{"formula": "BaAl2SnO6", "sg": "P2_1/c", "case": "under 2.5 GPa", "xc": "PET-OMAD-S (machine-learned potential)", "V/N [Å³ per atom]": 13.0}
{"formula": "CaPdGa", "sg": "P2_1/c", "case": "under biaxial strain of +3% in the (100) plane", "xc": "DFT-r2SCAN", "V/N [Å³ per atom]": 21.3}
{"formula": "ScCsSe2", "sg": "R-3m", "xc": "DFT-PBEsol", "V/N [Å³ per atom]": 28.1}
{"formula": "Hg3WN4", "sg": "I-42m", "xc": "DFT-r2SCAN", "V/N [Å³ per atom]": 16.2}
{"formula": "YCo2Si2", "sg": "I4/mmm", "case": "under 20 GPa", "xc": "DFT-r2SCAN", "V/N [Å³ per atom]": 13.0}
{"formula": "CaTl2Bi2", "sg": "I4/mmm", "xc": "DFT-HSE06", "V/N [Å³ per atom]": 33.6}
{"formula": "TiW3S6Se2", "sg": "R-3m", "xc": "r2SCAN+rVV10", "V/N [Å³ per atom]": 18.5}
{"formula": "CaSn2Bi2", "sg": "P6_3/mmc", "xc": "DFT-HSE06", "V/N [Å³ per atom]": 37.9}